DFT results

Q: What does DFT-PBEsol give for the (110) surface of TiNb2Cu [P4mm] (9.2 Å film)?
A: The E_vac − E_F is 4.47 eV.

Task: estimate the BEEF-vdW result for the (001) surface of Au8Cu [I4/mmm] (t_film = 7.9 Å).
Answer: E_vac − E_F 5.14 eV

Task: estimate the DFT-r2SCAN result for the (001) surface of Pt2Cu3 [P42/m] (7.6 Å film).
Answer: E_vac − E_F 5.19 eV

Task: estimate the DFT-PBEsol result for a (001) thin film of La2SnO (thickness t ≈ 9 Å (ordered-cell indices)).
Answer: E_vac − E_F 3.25 eV

Q: What does DFT-r2SCAN give for the (11-20) surface of Sc5C [R-3m] (t_film = 9.8 Å)?
A: The E_vac − E_F is 3.08 eV.

Q: What does HISS give for the (101) surface of MoAl4 [I4/m] (t_film = 12.4 Å)?
A: The E_vac − E_F is 4.21 eV.

Task: estimate the DFT (LDA) result for the (110) surface of TiRuFeGe [F-43m] (t_film = 10.4 Å).
Answer: E_vac − E_F 4.66 eV

Q: What does DFT-HSE06 give for the (001) surface of PtCuAl4 [C2/m] (t_film = 7.0 Å) (remark: doubtful)?
A: The E_vac − E_F is 4.47 eV.